First-principles data

| Compound | Space group | System | Theory | Remark | Binding energy of the complex for (Mg_Hf–Sr_Hf) (q = 0) formed from Mg_Hf (q = 0) + Sr_Hf (q = 0) (energy cost of separating the pair) [eV] |
|---|---|---|---|---|---|
| hafnium oxide | Pca21 | magnesium dopant on a hafnium site complexed with a strontium dopant on a hafnium site (Mg_Hf–Sr_Hf) | r²SCAN | the host may rearrange around Mg_Hf–Sr_Hf(0); the host may rearrange around Mg_Hf(0) | 1.86 |